First-principles data

Pb2Ga (I4/mmm, no. 139)
functional: MACE-MPA-0 (machine-learned potential)
V/N: 28 Å3/atom

Sc2GeSiO7 (Cm, no. 8)
functional: HSE03
computed bandgap energy: 6.3 eV

SnZnTe2, sheet, +1.5% biaxial strain in its plane
functional: HSE06@PBE
remark: doubtful
ionisation energy: 5.9 eV

PdPtSbAs (P3m1, no. 156)
functional: DFT-PBE
electronic density of states near the Fermi level (within about 0.2 eV): 0.555 states/eV per atom
average Fermi velocity: 6.081 10⁵ m/s